- Ba$_2$MgZn (Imm2): HSE12s+SOC calculated band gap 0.00 eV
- Hf3ZnO (Cmcm), on the lattice of Hf3NiO: HISS calculated band gap 0.00 eV